rocksalt ZrP, (111) top surface, current along [10-1], single crystal with fully diffuse surfaces by r²SCAN + a Boltzmann size-effect model (remark: not checked against measurements; its bulk resistivity comes from a calculation that missed its lab check) -> electrical resistivity as a 5 nm thin film at 295 K 39.2 μΩ cm, electrical resistivity as a 10 nm thin film at 295 K 33.0 μΩ cm, electrical resistivity as a 20 nm thin film at 295 K 30.2 μΩ cm
Li2IrIn [F-43m], averaged over orientations, single crystal with fully diffuse surfaces by RPBE + a Boltzmann size-effect model (remark: not checked against measurements; its bulk resistivity comes from a calculation that missed its lab check) -> electrical resistivity as a 5 nm thin film at 295 K 19.6 μΩ cm, electrical resistivity as a 10 nm thin film at 295 K 14.4 μΩ cm, electrical resistivity as a 20 nm thin film at 295 K 11.4 μΩ cm, electrical resistivity as a 50 nm thin film at 295 K 9.66 μΩ cm
Re3N [P-6m2], averaged over orientations, single crystal with fully diffuse surfaces by r²SCAN + a Boltzmann size-effect model (remark: not checked against measurements; its bulk resistivity comes from a calculation that missed its lab check) -> electrical resistivity as a 5 nm thin film at 295 K 24.0 μΩ cm, electrical resistivity as a 10 nm thin film at 295 K 19.2 μΩ cm, electrical resistivity as a 20 nm thin film at 295 K 16.9 μΩ cm, electrical resistivity as a 50 nm thin film at 295 K 15.5 μΩ cm
cubic TaC, (111) top surface, current along [10-1], single crystal with fully diffuse surfaces by r²SCAN + a Boltzmann size-effect model (remark: not checked against measurements; its bulk resistivity comes from a calculation that missed its lab check; the phonons aren't converged) -> electrical resistivity as a 5 nm thin film at 295 K 28.8 μΩ cm, electrical resistivity as a 10 nm thin film at 295 K 24.6 μΩ cm, electrical resistivity as a 20 nm thin film at 295 K 22.7 μΩ cm
ZnCdPt2 [P4/mmm, no. 123], (100) top surface, current along [010], single crystal with fully diffuse surfaces by r²SCAN + a Boltzmann size-effect model (remark: not checked against measurements; its bulk resistivity comes from a calculation that missed its lab check) -> electrical resistivity as a 5 nm thin film at 295 K 22.0 μΩ cm, electrical resistivity as a 10 nm thin film at 295 K 13.2 μΩ cm, electrical resistivity as a 20 nm thin film at 295 K 8.49 μΩ cm
211 MAX phase AlV2C, (11-20) top surface, current along [1-100], single crystal with fully diffuse surfaces by r²SCAN + a Boltzmann size-effect model (remark: not checked against measurements; its bulk resistivity comes from a calculation that missed its lab check) -> electrical resistivity as a 5 nm thin film at 295 K 24.0 μΩ cm, electrical resistivity as a 10 nm thin film at 295 K 19.1 μΩ cm, electrical resistivity as a 20 nm thin film at 295 K 16.4 μΩ cm
C49 HfSi2, averaged over orientations, single crystal with fully diffuse surfaces by RPBE + a Boltzmann size-effect model (remark: not checked against measurements; its bulk resistivity comes from a calculation that missed its lab check) -> electrical resistivity as a 5 nm thin film at 295 K 48.3 μΩ cm, electrical resistivity as a 10 nm thin film at 295 K 36.1 μΩ cm, electrical resistivity as a 20 nm thin film at 295 K 29.5 μΩ cm, electrical resistivity as a 50 nm thin film at 295 K 25.5 μΩ cm
Ca2Pd3Ge [R-3m], (10-10) top surface, current in that plane and perpendicular to [-12-10], single crystal with fully diffuse surfaces by r²SCAN + a Boltzmann size-effect model (remark: not checked against measurements; its bulk resistivity comes from a calculation that missed its lab check) -> electrical resistivity as a 5 nm thin film at 295 K 19.8 μΩ cm, electrical resistivity as a 10 nm thin film at 295 K 14.5 μΩ cm, electrical resistivity as a 20 nm thin film at 295 K 11.6 μΩ cm